{"formula": "tetragonal MoTa7", "sg": "No. 123", "xc": "r²SCAN+rVV10", "net moment [μB/atom]": 0.00}